Calculated properties

DFT-PBE run on Al1 Fe8 Zr3 [R3m] finished: cell volume per atom = 13.9 A^3/atom
MACE-MPA-0 (machine-learned potential) run on Al4 As3 In2 N3 [Cm] finished: cell volume per atom = 17.8 A^3/atom
DFT-r2SCAN run on Bi1 O2 [P4₂/mnm], relaxed from Imma finished: E_form = -1.04 eV atom⁻¹
DFT-PBE run on Mo2 P5 Re2 Ta1 [Amm2], external pressure of 7.5 GPa finished: electronic density of states near the Fermi level (within about 0.2 eV) = 0.496 states/eV per atom
DFT-r2SCAN run on O4 V1 Zr1 [Pmc2₁], ferromagnetic finished: magnetic moment = 0.17 μ_B/atom
DFT-r2SCAN run on Cu2MnSn [Cmcm], -2.25% biaxial strain in the (100) plane finished: magnetic moment = 0.98 μ_B/atom; vs measured: unstrained Cu2MnSn (Fm-3m): saturation moment per atom = 1.02 μB
PET-OMat-S (machine-learned potential) run on Al1 In1 N5 Sc3 [R3m] finished: K0 = 195 GPa
HSEsol run on Cr1 N4 Nb2 Ti1 [P2/m], using the Hf₂TiCrN₄ cell parameters finished: computed VBM–CBM gap = 0.00 eV
HSE06@PBE run on S1 Se1 Zn2 [P3m1] finished: computed VBM–CBM gap = 2.57 eV
DFT-r2SCAN run on Li1 Na1 O6 Sn4 [P3̄m1], using the NaLiTi₄O₆ cell parameters (remark: doubtful) finished: electronic density of states near the Fermi level (within about 0.4 eV) = 0.267 states/eV per atom
DFT-PBE run on Hf1 O6 Sr2 Zr1 [P4mm] (remark: doubtful: it includes the strain energy of another functional's geometry) finished: E_form = -3.48 eV atom⁻¹
PET-MAD-S 1.6 (machine-learned potential) run on Ca1 Cl2, isolated sheet finished: E_form = -2.71 eV atom⁻¹